Calculated properties

- triclinic ZnAl2P2I2 (P1): DFT (r2SCAN) (remark: doubtful: it includes the strain energy of another functional's geometry) E_rel (reference: C2 ordering, 50% unlike pairs) 10.13 meV/atom